DFT results

r2SCAN predicts that Cr2Pt9Ge [P4/mmm] has a ħω_p of 3.92 eV, a root-mean-square Fermi velocity of 2.87 ×10⁵ m/s, a product of resistivity and mean free path of 10.6 ×10⁻¹⁶ Ω m², a minimum plasma energy ħω_p of 3.28 eV, a largest principal value of ωp of 4.20 eV and a ρλ along the most favorable axis of 9.17 ×10⁻¹⁶ Ω m². r2SCAN gives In3Au2Pd3 [P6_3/mcm] an E_f of -0.4 eV/atom. r2SCAN predicts that Al4CrHf [Pmma] has a volume per atom of 17 Å3/atom. r2SCAN+rVV10 gives Sr5YS6 [C2/m] a Sr-4d N(EF) per eV per Sr atom of 0.30, an Y-4d N(EF) per eV per Y atom of 0.66 and a S-3p N(EF) per eV per S atom of 0.025. r2SCAN gives V3Ti3Ge5 [C2/m] a dNN(V–Ge) of 2.47 angstrom, a dNN(Ti–Ge) of 2.49 angstrom and a first-neighbor distance r(Ge–Ge) of 2.50 angstrom. r2SCAN gives CdHgAgY [F-43m] a DOS(EF) of 0.38 per eV per atom. r2SCAN predicts that TaZrSi [I4/mmm] has a volume per atom of 18 Å3/atom. r2SCAN+rVV10 predicts that Mo6PdTe6 [C2] has an occupation n_4d per Pd atom of 9.3, a normalized first moment of the occupied Pd 4d projected density of states about EF of -2.74 eV, an occupation n_4d per Mo atom of 5.2, a normalized first moment of the occupied Mo 4d projected density of states about EF of -2.43 eV, an occupation n_5s per Te atom of 1.8 and a normalized first moment of the occupied Te 5s projected density of states about EF of -11.37 eV. r2SCAN+rVV10 shifted to the HSE06 gap gives C13H8Cl4N2 [P-1] an E_onset (direct absorption, α = 1/μm) of 3.93 eV, a computed energy difference ΔE (absorption onset minus band gap) of 0.10 eV, an E_onset (direct absorption, α = 10/μm) of 4.04 eV, a direct absorption coefficient at 589 nm of 0.00 per μm and a η_max of an ideal 0.5 μm thick solar cell (direct transitions only) of 0.1 %. r2SCAN+U gives Ba2CeNpO6 [Fm-3m] a highest O NQR frequency of 0.384 MHz. r2SCAN predicts that Al4Ga5Ag [C2/m] has a volume per atom of 18 Å3/atom. r2SCAN+rVV10 predicts that La3SrSe4 [Cmmm] has a L* of 53, a CIELAB a* of -9, a b* of 31 and a CIELAB chroma of 32.